Simulation summary

nickel (Ni) (space group Fm-3m), A-type step on the (111) surface, no reconstruction, monolayer-high, from the (335) vicinal surface with 7.8 Å wide terraces / r2SCAN+rVV10 on rescaled PBEsol geometries (remark: this method missed its lab check) / formation energy per step-edge period 472 meV / formation energy per unit length of step edge 192.5 meV/Å
Ir (space group Fm-3m), step along [1-12] on the (110) surface, unreconstructed, one layer high, from the vicinal (13 11 -1) surface with terraces 13.3 Å wide / LDA on rescaled PBEsol geometries (remark: the same calculation in r2SCAN+rVV10 missed its lab check; not converged with the slab's thickness or the k-mesh) / formation energy per step-edge period 249 meV / formation energy per unit length of step edge 53.2 meV/Å